Simulation summary

- (101)-oriented alpha-cristobalite SiO2 with 4.9 Q3 Si-OH surface sites per nm², band of the Hf-O stretch of OH bonded to Hf and O (mixed with the skeletal bend at O bonded to Hf and O; one mode per cell) at the reacting site after the step O-HfCl3* + H2O2 → O-HfCl2(OOH)* + HCl (earlier: HfCl4 binds at O-H and loses Cl as HCl), A_cell = 1.6 nm²: rev-vdW-DF2 (remark: the product may have lower forms) d_avg of the bonds involved in the stretching mode 2.273 Å